Computed values

PBEsol predicts that BaTeWO6 in P3 has a shear modulus (VRH average) of 19.19 GPa, a polycrystalline Young's modulus (Hill) of 51.03 GPa, a stiffness matrix element C11 of 109.8 GPa, a stiffness matrix element C12 of 80.96 GPa and a stiffness matrix element C13 of 27.17 GPa.